1. kesterite-type Cu2ZnSnSe4, +1% biaxial strain in the (100) plane: PET-OMat-S (machine-learned potential) lowest optical phonon at the zone centre (negative if imaginary) 58.27 cm⁻¹